Compound; Method; Remark; Energy barrier for the surface reaction from the adsorbed initial state [eV]
CF₂C(O)CHC(CF₃)O* → CF₃C(O)CHC(CF)O* + F* on Ru(0001); rev-vdW-DF2; this method missed its lab check; 0.42